Calculated properties

Within HSE, a neutral Cu-on-La antisite in LaCu4AsP2 (P4/nmm) (32-atom cell, from the pure elements) (remark: doubtful: it includes the strain energy of another functional's geometry) is found to have a formation enthalpy of 4.8 eV.